HSE06 hybrid DFT run on Cu3Te2S in Cmcm finished: formation energy = -0.2 eV per atom
r2SCAN meta-GGA run on AlYTeO6 in P-31c finished: formation energy = -2.6 eV per atom
r2SCAN+rVV10 run on AgSr8N4 in R-3m finished: formation energy = -0.6 eV per atom
r2SCAN+rVV10 run on Ba2S3 in I41md finished: formation energy = -2.0 eV per atom
r2SCAN+U run on Li4NiFe3P4O16 in Pm finished: formation energy = -2.3 eV per atom
r2SCANh run on Ga2SrB2O7 in Cmcm finished: formation energy = -2.6 eV per atom
r2SCAN meta-GGA run on CuCa4 in C2/m finished: formation energy = 0.0 eV per atom
r2SCAN+rVV10 run on KBi2 in Fd-3m finished: formation energy = -0.4 eV per atom
HSEsol run on Sn2InLiSe6 in Cc finished: formation energy = -0.6 eV per atom
r2SCAN meta-GGA run on V3Co in Pm-3n finished: formation energy = -0.2 eV per atom
r2SCAN meta-GGA run on TiMnSe4 in P-3m1 finished: formation energy = -1.0 eV per atom
r2SCAN meta-GGA run on GaCd2AgO4 in I-42m finished: formation energy = -1.2 eV per atom
r2SCAN meta-GGA run on Cu2Pt7Ac3 in R-3m finished: formation energy = -0.9 eV per atom
r2SCAN meta-GGA run on Pd3Te8 in R-3 finished: formation energy = -0.2 eV per atom
r2SCAN meta-GGA run on Gd2ICl5 in Amm2 finished: formation energy = -2.4 eV per atom
r2SCAN meta-GGA run on ZnSr2N2 in I4/mmm finished: formation energy = -0.7 eV per atom
r2SCAN+U run on MnSrO2I in Cmcm finished: formation energy = -2.3 eV per atom
r2SCAN meta-GGA run on RhFe7 in Im-3m finished: formation energy = -0.1 eV per atom
r2SCAN meta-GGA run on Ti2MoPb in P4/mmm finished: formation energy = -0.2 eV per atom
r2SCAN+rVV10 run on Ruddlesden–Popper Sr3Ti2O7 in I4/mmm finished: formation energy = -3.5 eV per atom
r2SCAN+U run on CuVO7Se2 in P21/c finished: formation energy = -1.3 eV per atom
r2SCAN meta-GGA run on LaTeF in P63/mmc finished: formation energy = -3.1 eV per atom
r2SCAN+U+rVV10 run on ilmenite-type SnTiO3 in R-3 finished: formation energy = -2.6 eV per atom
r2SCAN+rVV10 run on AgNa5I4 in I4/mmm finished: formation energy = -1.1 eV per atom